Calculated properties

compound	symmetry	system	experimental value	theory	remark	result
pyrite-type IrS2	-	(001) slab, 5.7 Å film	-	DFT-PBE	doubtful: it includes the strain energy of another functional's geometry	surface energy 0.71 J m⁻²
HfN	No. 194	-	-	DFT-PBE	doubtful	⟨vF⟩ 5.030 10⁵ m/s
LuNiZnIn	No. 216	(110) slab, 4.6 Å film	-	DFT-PBEsol	-	computed bandgap 0.00 eV
GeSi3C3Sn	No. 156	neutral tin on the germanium site (Sn(Ge)), 32-atom cell	-	PBE+D3(BJ)	-	electronic density of states near the Fermi level (within about 0.4 eV) 0.144 states/eV per atom
Ga5AlN6	No. 157	neutral aluminum self-interstitial (Al(i)), 36-atom cell, from the pure elements	-	MACE-MPA-0 (machine-learned potential)	-	E_form 4.85 eV
HfZrSi2O8	Pm	neutral O vacancy (site 4 of 8), 24-atom cell, from the pure elements	-	MACE-MPA-0+D3(BJ) (machine-learned potential)	-	E_form 4.69 eV
In3NP2	No. 156	-	-	r²SCAN+D4	-	V/N 22.0 A^3/atom
MgS2	R-3m	(11-20) surface, 21.9 Å film	-	DFT-PBEsol	doubtful: it includes the strain energy of another functional's geometry	surface energy 0.65 J m⁻²
ordered Ge0.9Si0.1	No. 160	-	-	DFT-PBE	-	G_VRH 46.24 GPa; Hill Young's modulus EH 111.3 GPa; C11 129.6 GPa; C12 33.09 GPa; C13 24.78 GPa
normal spinel Mg2SnO4	No. 227	-	-	DFT (r2SCAN)	-	incompressibility 161 GPa
FeSi-type CoSi	-	(001) slab, 8.8 Å film	CoSi (P213): work function = 4.87 eV (polycrystal)	PW91	-	vacuum work function 4.55 eV
HfNbCN	No. 160	(11-20) slab, 7.9 Å film	-	DFT-PBE	-	vacuum work function 3.45 eV